Relaxed structures from a DFT study of CH3CH2CH2N(CH3)CH3 adsorbed on Al-terminated Ni2Al3(10-11)

They can include metastable forms and reference structures, such as a clean host or a free molecule. Learned potentials proposed many of the starting structures, and made any amorphous part.

A slab (Al60C5H13NNi30), relaxed in rev-vdW-DF2 with the first 50 atoms held:
109
Lattice="11.7163 0 0 -5.5533 10.3166 0 0 0 27.5" pbc="T T F"
Al 5.361 1.13 6
Al 1.908 3.193 6
Al -1.546 5.256 6
Al 6.716 7.32 6
Al 3.262 9.383 6
Al 2.685 0.572 6.108
Al 8.154 1.882 6.054
Al -0.769 2.635 6.108
Al 4.7 3.946 6.054
Al 7.493 4.698 6.108
Al 1.246 6.009 6.054
Al 4.039 6.762 6.108
Al -2.208 8.072 6.054
Al 0.585 8.825 6.108
Al 6.055 10.136 6.054
Ni 9.837 0.777 7.418
Ni 6.383 2.841 7.418
Ni 2.929 4.904 7.418
Ni -0.524 6.967 7.418
Ni -3.978 9.031 7.418
Ni 7.162 0.221 7.528
Ni 3.708 2.284 7.528
Ni 0.254 4.348 7.528
Ni -3.2 6.411 7.528
Ni 5.063 8.474 7.528
Al 2.598 0.427 8.839
Al -0.856 2.49 8.839
Al 7.407 4.553 8.839
Al 3.953 6.617 8.839
Al 0.499 8.68 8.839
Al 5.391 1.179 8.892
Al 8.184 1.932 8.946
Al 1.937 3.243 8.892
Al 4.73 3.995 8.946
Al -1.517 5.306 8.892
Al 1.276 6.059 8.946
Al 6.746 7.369 8.892
Al -2.178 8.122 8.946
Al 3.292 9.433 8.892
Al 6.085 10.185 8.946
Ni 7.074 0.074 10.257
Ni 3.62 2.138 10.257
Ni 0.166 4.201 10.257
Ni -3.287 6.264 10.257
Ni 4.975 8.328 10.257
Ni 0.945 1.582 10.366
Ni 9.207 3.645 10.366
Ni 5.753 5.708 10.366
Ni 2.299 7.771 10.366
Ni -1.155 9.835 10.366
Al 8.102 1.796 11.644
Al 4.643 3.867 11.636
Al 1.194 5.94 11.618
Al -2.244 7.993 11.622
Al 6.014 10.049 11.635
Al 2.623 0.448 11.727
Al -0.842 2.511 11.713
Al 7.419 4.575 11.712
Al 3.96 6.648 11.725
Al 3.33 9.473 11.75
Al 5.408 1.231 11.752
Al 1.954 3.281 11.774
Al -1.496 5.342 11.777
Al 6.772 7.403 11.773
Al 0.527 8.728 11.762
Ni 0.834 1.386 13.199
Ni 9.091 3.451 13.2
Ni 5.635 5.519 13.196
Ni 2.149 7.573 13.247
Ni 9.884 0.861 13.251
Ni 6.434 2.921 13.252
Ni 2.986 4.969 13.259
Ni -0.481 7.041 13.267
Ni -3.947 9.11 13.259
Ni -1.258 9.611 13.252
Al 1.035 5.627 14.323
Al -2.437 7.715 14.336
Al 5.377 1.081 14.426
Al 7.994 1.614 14.431
Al 4.542 3.649 14.413
Al 3.21 9.374 14.422
Al 5.866 9.852 14.411
Al 2.726 0.611 14.481
Al -0.718 2.7 14.469
Al 1.925 3.132 14.488
Al 7.522 4.769 14.468
Al -1.578 5.211 14.489
Al 4.057 6.819 14.476
Al 6.659 7.303 14.486
Al 0.557 8.779 14.669
H 0.556 6.432 16.676
H 2.124 7.278 16.784
H -1.478 7.587 16.897
N 0.431 8.513 16.867
H -1.495 9.386 16.908
H 6.209 0.274 17.2
C 1.108 7.226 17.215
C -0.988 8.489 17.295
H 2.17 9.657 17.281
C 1.104 9.649 17.546
H 1.321 4.692 18.246
H 2.899 5.496 18.363
H -1.069 8.482 18.395
H 0.988 9.569 18.639
C 1.2 6.827 18.686
C 1.886 5.463 18.792
H 0.197 6.771 19.139
H 1.774 7.574 19.257
H 1.973 5.143 19.84

A slab (Al60C5H13NNi30), relaxed in rev-vdW-DF2 with the first 50 atoms held:
109
Lattice="11.7163 0 0 -5.5533 10.3166 0 0 0 27.5" pbc="T T F"
Al 5.361 1.13 6
Al 1.908 3.193 6
Al -1.546 5.256 6
Al 6.716 7.32 6
Al 3.262 9.383 6
Al 2.685 0.572 6.107
Al 8.154 1.882 6.054
Al -0.769 2.635 6.107
Al 4.7 3.946 6.054
Al 7.493 4.698 6.107
Al 1.246 6.009 6.054
Al 4.039 6.762 6.107
Al -2.208 8.072 6.054
Al 0.585 8.825 6.107
Al 6.055 10.136 6.054
Ni 9.837 0.777 7.418
Ni 6.383 2.841 7.418
Ni 2.929 4.904 7.418
Ni -0.524 6.967 7.418
Ni -3.978 9.031 7.418
Ni 7.162 0.221 7.528
Ni 3.708 2.284 7.528
Ni 0.254 4.348 7.528
Ni -3.2 6.411 7.528
Ni 5.063 8.474 7.528
Al 2.598 0.427 8.839
Al -0.856 2.49 8.839
Al 7.407 4.553 8.839
Al 3.953 6.617 8.839
Al 0.499 8.68 8.839
Al 5.391 1.179 8.892
Al 8.184 1.932 8.946
Al 1.937 3.243 8.892
Al 4.73 3.995 8.946
Al -1.517 5.306 8.892
Al 1.276 6.059 8.946
Al 6.746 7.369 8.892
Al -2.178 8.122 8.946
Al 3.292 9.433 8.892
Al 6.085 10.185 8.946
Ni 7.074 0.074 10.257
Ni 3.62 2.138 10.257
Ni 0.166 4.201 10.257
Ni -3.287 6.264 10.257
Ni 4.975 8.328 10.257
Ni 0.945 1.582 10.366
Ni 9.207 3.645 10.366
Ni 5.753 5.708 10.366
Ni 2.299 7.771 10.366
Ni -1.155 9.835 10.366
Al 8.105 1.794 11.635
Al 4.653 3.862 11.644
Al -2.257 7.991 11.639
Al 6.001 10.051 11.636
Al 2.61 0.452 11.713
Al -0.834 2.524 11.725
Al 1.976 3.291 11.75
Al 7.422 4.575 11.71
Al 1.184 5.909 11.699
Al 3.947 6.611 11.689
Al 0.501 8.677 11.694
Al 5.418 1.214 11.777
Al -1.496 5.36 11.756
Al 6.764 7.409 11.778
Al 3.31 9.463 11.777
Ni 0.825 1.391 13.19
Ni 9.097 3.451 13.18
Ni 5.662 5.519 13.193
Ni 2.19 7.586 13.225
Ni -1.276 9.662 13.195
Ni 9.881 0.852 13.256
Ni 6.423 2.934 13.268
Ni 2.946 5.021 13.316
Ni -0.432 7.035 13.303
Ni -3.918 9.111 13.268
Al 7.973 1.605 14.406
Al 1.821 3.218 14.415
Al 4.506 3.678 14.406
Al -1.478 5.187 14.428
Al 4.144 6.888 14.384
Al -2.355 7.767 14.39
Al 0.641 8.962 14.399
Al 5.885 9.835 14.407
Al 2.711 0.669 14.47
Al 5.32 1.139 14.49
Al -0.769 2.641 14.503
Al 7.573 4.768 14.465
Al 6.747 7.286 14.492
Al 3.251 9.382 14.484
Al 1.161 5.872 14.705
H 0.643 8.079 16.785
N 1.249 6.075 16.921
H -0.679 6.9 16.901
H 3.316 5.634 16.951
H 2.92 7.383 16.977
H 1.5 3.99 17.194
H -0.186 4.551 17.28
C 0.307 7.168 17.317
C 2.629 6.393 17.357
C 0.847 4.796 17.558
H -0.496 9.547 18.413
H 2.709 6.385 18.456
H -1.822 8.374 18.561
H 0.941 4.865 18.654
C 0.165 7.502 18.8
C -0.833 8.652 18.959
H 1.137 7.797 19.229
H -0.189 6.626 19.367
H -0.958 8.926 20.015

A slab (Al60C5H13NNi30), relaxed in rev-vdW-DF2 with the first 50 atoms held:
109
Lattice="11.7163 0 0 -5.5533 10.3166 0 0 0 27.5" pbc="T T F"
Al 5.361 1.13 6
Al 1.908 3.193 6
Al -1.546 5.256 6
Al 6.716 7.32 6
Al 3.262 9.383 6
Al 2.685 0.572 6.108
Al 8.154 1.882 6.054
Al -0.769 2.635 6.108
Al 4.7 3.946 6.054
Al 7.493 4.698 6.108
Al 1.246 6.009 6.054
Al 4.039 6.762 6.108
Al -2.208 8.072 6.054
Al 0.585 8.825 6.108
Al 6.055 10.136 6.054
Ni 9.837 0.777 7.418
Ni 6.383 2.841 7.418
Ni 2.929 4.904 7.418
Ni -0.524 6.967 7.418
Ni -3.978 9.031 7.418
Ni 7.162 0.221 7.528
Ni 3.708 2.284 7.528
Ni 0.254 4.348 7.528
Ni -3.2 6.411 7.528
Ni 5.063 8.474 7.528
Al 2.598 0.427 8.839
Al -0.856 2.49 8.839
Al 7.407 4.553 8.839
Al 3.953 6.617 8.839
Al 0.499 8.68 8.839
Al 5.391 1.179 8.892
Al 8.184 1.932 8.946
Al 1.937 3.243 8.892
Al 4.73 3.995 8.946
Al -1.517 5.306 8.892
Al 1.276 6.059 8.946
Al 6.746 7.369 8.892
Al -2.178 8.122 8.946
Al 3.292 9.433 8.892
Al 6.085 10.185 8.946
Ni 7.074 0.074 10.257
Ni 3.62 2.138 10.257
Ni 0.166 4.201 10.257
Ni -3.287 6.264 10.257
Ni 4.975 8.328 10.257
Ni 0.945 1.582 10.366
Ni 9.207 3.645 10.366
Ni 5.753 5.708 10.366
Ni 2.299 7.771 10.366
Ni -1.155 9.835 10.366
Al 8.107 1.808 11.63
Al 4.647 3.858 11.638
Al 1.196 5.925 11.635
Al -2.252 7.99 11.641
Al 2.601 0.434 11.708
Al -0.853 2.493 11.702
Al 7.421 4.579 11.715
Al 3.979 6.663 11.738
Al 6.789 7.422 11.734
Al 0.514 8.696 11.707
Al 5.991 10.037 11.702
Al 5.411 1.217 11.781
Al 1.955 3.278 11.763
Al -1.491 5.34 11.785
Al 3.312 9.49 11.755
Ni 0.841 1.402 13.217
Ni 9.081 3.462 13.208
Ni 2.971 4.974 13.246
Ni 5.632 5.523 13.178
Ni 2.193 7.574 13.191
Ni -1.247 9.643 13.188
Ni 9.935 0.843 13.312
Ni 6.441 2.922 13.271
Ni -0.484 7.065 13.275
Ni -3.976 9.146 13.322
Al 2.762 0.644 14.435
Al 7.971 1.516 14.353
Al -0.705 2.771 14.413
Al 4.548 3.678 14.421
Al 1.06 5.715 14.403
Al 6.579 7.368 14.382
Al -2.418 7.793 14.394
Al 0.688 8.931 14.448
Al 3.386 9.28 14.421
Al 5.346 1.114 14.498
Al 1.923 3.174 14.456
Al 7.517 4.809 14.466
Al -1.59 5.261 14.5
Al 4.015 6.718 14.548
Al 5.996 10.055 14.746
H 9.763 1.785 16.569
H -4.085 8.645 16.979
N 6.133 10.152 16.991
H 1.919 0.655 17.096
H 0.619 1.867 17.083
H 5.958 8.045 17.178
H 4.108 9.611 17.161
H 7.677 0.747 17.535
C 0.908 0.881 17.467
C 6.661 8.843 17.454
C 10.347 0.01 17.649
C 9.755 1.41 17.609
C 8.321 1.407 18.139
H 7.89 2.418 18.104
H 10.368 2.11 18.197
H 0.93 0.899 18.572
H 6.786 8.859 18.552
H 4.898 10.011 18.706
H 8.282 1.057 19.183

A slab (Al60C5H13NNi30), relaxed in rev-vdW-DF2 with the first 50 atoms held:
109
Lattice="11.7163 0 0 -5.5533 10.3166 0 0 0 27.5" pbc="T T F"
Al 5.361 1.13 6
Al 1.908 3.193 6
Al -1.546 5.256 6
Al 6.716 7.32 6
Al 3.262 9.383 6
Al 2.685 0.572 6.107
Al 8.154 1.882 6.054
Al -0.769 2.635 6.107
Al 4.7 3.946 6.054
Al 7.493 4.698 6.107
Al 1.246 6.009 6.054
Al 4.039 6.762 6.107
Al -2.208 8.072 6.054
Al 0.585 8.825 6.107
Al 6.055 10.136 6.054
Ni 9.837 0.777 7.418
Ni 6.383 2.841 7.418
Ni 2.929 4.904 7.418
Ni -0.524 6.967 7.418
Ni -3.978 9.031 7.418
Ni 7.162 0.221 7.528
Ni 3.708 2.284 7.528
Ni 0.254 4.348 7.528
Ni -3.2 6.411 7.528
Ni 5.063 8.474 7.528
Al 2.598 0.427 8.839
Al -0.856 2.49 8.839
Al 7.407 4.553 8.839
Al 3.953 6.617 8.839
Al 0.499 8.68 8.839
Al 5.391 1.179 8.892
Al 8.184 1.932 8.946
Al 1.937 3.243 8.892
Al 4.73 3.995 8.946
Al -1.517 5.306 8.892
Al 1.276 6.059 8.946
Al 6.746 7.369 8.892
Al -2.178 8.122 8.946
Al 3.292 9.433 8.892
Al 6.085 10.185 8.946
Ni 7.074 0.074 10.257
Ni 3.62 2.138 10.257
Ni 0.166 4.201 10.257
Ni -3.287 6.264 10.257
Ni 4.975 8.328 10.257
Ni 0.945 1.582 10.366
Ni 9.207 3.645 10.366
Ni 5.753 5.708 10.366
Ni 2.299 7.771 10.366
Ni -1.155 9.835 10.366
Al 8.103 1.8 11.643
Al 4.646 3.861 11.635
Al 1.198 5.921 11.636
Al -2.255 7.99 11.64
Al 2.592 0.422 11.688
Al -0.857 2.484 11.69
Al 7.418 4.577 11.71
Al 3.973 6.65 11.724
Al 0.515 8.703 11.713
Al 5.995 10.033 11.699
Al 5.409 1.22 11.777
Al 1.955 3.272 11.779
Al -1.49 5.341 11.777
Al 6.783 7.414 11.755
Al 3.315 9.488 11.753
Ni 0.833 1.397 13.226
Ni 9.085 3.474 13.193
Ni 5.635 5.518 13.184
Ni 2.188 7.577 13.187
Ni -1.249 9.646 13.195
Ni 9.931 0.846 13.313
Ni 6.446 2.921 13.268
Ni 2.974 4.978 13.258
Ni -0.482 7.059 13.267
Ni -3.962 9.145 13.304
Al 2.786 0.696 14.384
Al 8.012 1.587 14.404
Al -0.71 2.782 14.388
Al 4.537 3.647 14.406
Al 1.063 5.723 14.407
Al 6.628 7.346 14.427
Al -2.405 7.799 14.393
Al 3.322 9.321 14.422
Al 5.395 1.095 14.489
Al 1.904 3.188 14.489
Al 7.519 4.8 14.466
Al -1.589 5.267 14.49
Al 4.045 6.769 14.499
Al 0.658 8.891 14.471
Al 5.972 9.993 14.704
H 1.938 0.511 16.774
H -3.824 9.064 16.867
N 6.114 10.172 16.918
H 10.129 1.304 16.963
H 0.077 1.974 16.98
H 4.264 9.181 17.2
H 5.691 8.123 17.284
C -4.164 10.021 17.299
C -0.571 1.17 17.361
C 5.3 9.111 17.562
H 3.807 0.406 18.385
H -0.611 1.228 18.462
H -1.937 8.962 18.506
H 5.309 9.23 18.657
C -3.795 10.075 18.779
C -2.278 9.922 18.923
H 1.442 0.715 19.226
H -4.3 9.272 19.338
H -1.973 9.96 19.977
